Calculated properties

chlorine incorporated in place of oxygen in a low-density amorphous InGaZnO₄ network (mass density 5.24 g/cm³), O site, originally CN = 3 with r(O–Ga) = 1.81, 1.86 Å and r(O–Zn) = 2.00 Å
functional: DFT-r2SCAN
remark: a learned potential made the glass; not checked against measurements; one site in one model
reaction energy of filling the O vacancy (negative if favourable) (from ½Cl2, charge 0 when empty and +1 when filled, Fermi level at the conduction band minimum): -2.21 eV
reaction energy of filling the O vacancy (negative if favourable) (from ½Cl2, charge +2 when empty and +1 when filled, Fermi level at the conduction band minimum): -3.00 eV